{"compound": "trirutile-type MgTa2O6", "system": "-1.5% biaxial strain parallel to (001)", "method": "r2SCAN meta-GGA", "energy relative to the unstrained cell [meV/atom]": 5.855, "mean in-plane stress, positive in tension [GPa]": -5.574}
{"compound": "Ge3Se4O2", "space_group": "P1, #1", "system": "-1.2% biaxial strain parallel to (010)", "method": "r2SCAN meta-GGA", "energy relative to the unstrained cell [meV/atom]": 1.458, "mean in-plane stress, positive in tension [GPa]": -0.839}
{"compound": "SiO2", "space_group": "P6_322, #182", "system": "uniaxial [0001] strain of +1.6%", "method": "Vashishta (force field)", "energy relative to the unstrained cell [meV/atom]": 0.901, "uniaxial stress, positive in tension [GPa]": 1.221}
{"compound": "delafossite AgAlO2", "space_group": "R-3m", "system": "-1.5% uniaxial strain along [1-100]", "method": "PET-OMAD-S (machine-learned potential)", "energy relative to the unstrained cell [meV/atom]": 2.170, "uniaxial stress, positive in tension [GPa]": -4.204}
{"compound": "CdHg2ZnTeS3", "space_group": "Amm2, #38", "system": "[010], [001] shear strain component = +6.75%", "method": "r²SCAN+D3(BJ)", "energy relative to the unstrained cell [meV/atom]": 10.08, "shear stress [GPa]": 1.846}
{"compound": "TaP", "space_group": "I41md", "system": "-3.6% uniaxial strain along [001], other dimensions held", "method": "r2SCAN meta-GGA", "energy relative to the unstrained cell [meV/atom]": 20.60, "uniaxial stress, positive in tension [GPa]": -12.03}
{"compound": "In2Ga2AsSb3", "space_group": "Pmm2, #25", "system": "(100) in-plane biaxial strain of +2%, no out-of-plane cell relaxation", "method": "rev-vdW-DF2", "energy relative to the unstrained cell [meV/atom]": 7.674, "mean in-plane stress, positive in tension [GPa]": 1.882}
{"compound": "ZrMoS4", "space_group": "Pm, #6", "system": "-1.5% biaxial strain parallel to (001)", "method": "GFN1-xTB (tight binding)", "remark": "doubtful: it relaxed to a cell whose proportions differ from the given one's by over 8%", "energy relative to the unstrained cell [meV/atom]": 4.633, "mean in-plane stress, positive in tension [GPa]": -2.609}
{"compound": "Sn2OFBr", "space_group": "Cmme, #67", "system": "[010], [001] shear strain component = +5.4%", "method": "DFT-LDA", "energy relative to the unstrained cell [meV/atom]": 3.558, "shear stress [GPa]": 1.134}
{"compound": "ScAlN2", "space_group": "P4/mmm, #123", "system": "(001) in-plane biaxial strain of +1.6%, no out-of-plane cell relaxation", "method": "N12", "energy relative to the unstrained cell [meV/atom]": 7.887, "mean in-plane stress, positive in tension [GPa]": 8.099}
{"compound": "Hg2Cd2Se3Te", "space_group": "Pm, #6", "system": "(100) in-plane biaxial strain of +1.5%, no out-of-plane cell relaxation", "method": "DFT (PBEsol)", "energy relative to the unstrained cell [meV/atom]": 4.420, "mean in-plane stress, positive in tension [GPa]": 1.528}
{"compound": "Ga2Al2N3P", "space_group": "Cmm2, #35", "system": "(001) in-plane biaxial strain of +1.5%, no out-of-plane cell relaxation", "method": "r2SCAN meta-GGA", "energy relative to the unstrained cell [meV/atom]": 6.233, "mean in-plane stress, positive in tension [GPa]": 5.095}
{"compound": "SrAl4S7", "space_group": "C2/c, #15", "system": "[010] axis strained by +2%, remaining dimensions unchanged", "method": "r2SCAN meta-GGA", "energy relative to the unstrained cell [meV/atom]": 2.096, "uniaxial stress, positive in tension [GPa]": 1.364}
{"compound": "1T-HfSe2", "system": "-0.75% biaxial strain parallel to (0001)", "method": "PET-OMat-S+D3(BJ) (machine-learned potential)", "energy relative to the unstrained cell [meV/atom]": 1.241, "mean in-plane stress, positive in tension [GPa]": -1.094}
{"compound": "GeSi3", "space_group": "R3m, #160", "system": "-1.6% biaxial strain parallel to (0001)", "method": "r2SCAN meta-GGA", "energy relative to the unstrained cell [meV/atom]": 7.655, "mean in-plane stress, positive in tension [GPa]": -3.760}
{"compound": "Sc2Se2Te", "space_group": "Immm, #71", "system": "+1.5% biaxial strain parallel to (100)", "method": "r2SCAN meta-GGA", "energy relative to the unstrained cell [meV/atom]": 3.827, "mean in-plane stress, positive in tension [GPa]": 1.544}
{"compound": "GaAlB2N4", "space_group": "Amm2", "system": "+1.6% biaxial strain in the (001) plane", "method": "OFR2", "energy relative to the unstrained cell [meV/atom]": 5.707, "mean in-plane stress, positive in tension [GPa]": 7.049}
{"compound": "HgGeS", "space_group": "P3m1, #156", "system": "+2.4% biaxial strain parallel to (0001)", "method": "rVV10", "energy relative to the unstrained cell [meV/atom]": 3.248, "mean in-plane stress, positive in tension [GPa]": 0.713}
{"compound": "MgSiO3 post-perovskite", "space_group": "Cmcm, #63", "system": "[010] axis strained by +2%, remaining dimensions unchanged", "method": "SCAN+rVV10", "energy relative to the unstrained cell [meV/atom]": 4.071, "uniaxial stress, positive in tension [GPa]": 8.613}
{"compound": "InAlSb2", "space_group": "P-4m2, #115", "system": "+1.6% biaxial strain parallel to (001)", "method": "PET-MAD-S 1.6+D3(BJ) (machine-learned potential)", "energy relative to the unstrained cell [meV/atom]": 3.284, "mean in-plane stress, positive in tension [GPa]": 1.046}
{"compound": "LiHg2BSe4", "space_group": "I-4, #82", "system": "+3% biaxial strain parallel to (001)", "method": "PET-MAD-S 1.6 (machine-learned potential)", "energy relative to the unstrained cell [meV/atom]": 8.590, "mean in-plane stress, positive in tension [GPa]": 1.890}
{"compound": "K3GeSe3", "space_group": "C2/m, #12", "system": "-2.4% biaxial strain parallel to (010)", "method": "DFT (PBEsol)", "energy relative to the unstrained cell [meV/atom]": 5.078, "mean in-plane stress, positive in tension [GPa]": -1.149}
{"compound": "Ca3Cu2Zn2P4", "space_group": "P-3m1, #164", "system": "uniaxial [0001] strain of -1.5%", "method": "DFT (PBEsol)", "energy relative to the unstrained cell [meV/atom]": 1.199, "uniaxial stress, positive in tension [GPa]": -1.362}
{"compound": "MgZnSi2Sb3P", "space_group": "P1", "system": "+1.6% uniaxial strain along [001]", "method": "r2SCAN meta-GGA", "energy relative to the unstrained cell [meV/atom]": 1.784, "uniaxial stress, positive in tension [GPa]": 1.363}
{"compound": "ZrSe5", "space_group": "Cmcm", "system": "-2.4% uniaxial strain along [001]", "method": "r²SCAN+D3(BJ)-ATM", "energy relative to the unstrained cell [meV/atom]": 3.573, "uniaxial stress, positive in tension [GPa]": -1.834}
{"compound": "CdMgS2", "space_group": "Pmn21", "system": "+1.2% uniaxial strain along [001]", "method": "r2SCAN meta-GGA", "energy relative to the unstrained cell [meV/atom]": 0.325, "uniaxial stress, positive in tension [GPa]": 0.370}
{"compound": "spinel CdIn2O4", "space_group": "Fd-3m, #227", "system": "-1% biaxial strain parallel to (110)", "method": "r2SCAN meta-GGA", "energy relative to the unstrained cell [meV/atom]": 1.924, "mean in-plane stress, positive in tension [GPa]": -2.212}
{"compound": "SnGe3S2Se2", "space_group": "R3m", "system": "-0.5% biaxial strain in the (0001) plane", "method": "SG4", "energy relative to the unstrained cell [meV/atom]": 0.394, "mean in-plane stress, positive in tension [GPa]": -0.521}
{"compound": "In5PAs4", "space_group": "I-4m2, #119", "system": "-1.2% biaxial strain parallel to (001)", "method": "r2SCAN meta-GGA", "energy relative to the unstrained cell [meV/atom]": 2.097, "mean in-plane stress, positive in tension [GPa]": -1.016}
{"compound": "Sn7Se5Te2", "space_group": "R-3m, #166", "system": "[11-20], [0001] shear strain component = +6.75%", "method": "DFT (PBEsol)", "energy relative to the unstrained cell [meV/atom]": 19.69, "shear stress [GPa]": 3.378}
{"compound": "Sn2PtS3Se3", "space_group": "P3m1, #156", "system": "uniaxial [0001] strain of -1.2%", "method": "DFT-LDA", "remark": "doubtful: it relaxed to a cell whose proportions differ from the given one's by over 8%", "energy relative to the unstrained cell [meV/atom]": 0.312, "uniaxial stress, positive in tension [GPa]": -0.401}
{"compound": "ZnAl2SeTe3", "space_group": "P1", "system": "-1.5% uniaxial strain along [001]", "method": "DFT (PBEsol)", "energy relative to the unstrained cell [meV/atom]": 1.107, "uniaxial stress, positive in tension [GPa]": -0.835}